Within HSE06, a neutral Sn-on-Ge antisite (site 1 of 3) in SnGe4O9 (space group C2) (28-atom cell) is found to have a calculated widest gap near the Fermi level of 4.611 eV and a calculated gap between filled and empty levels of 4.611 eV.

Neutral antisite tellurium on the selenium sublattice (site 2 of 3) in Ga₈TeSe₃S₄ (space group #6) (32-atom simulation cell, with respect to the elemental phases) was studied in PET-OMat-S (machine-learned potential) (remark: doubtful: it includes the strain energy of another functional's geometry), where its formation energy equals 0.7 eV.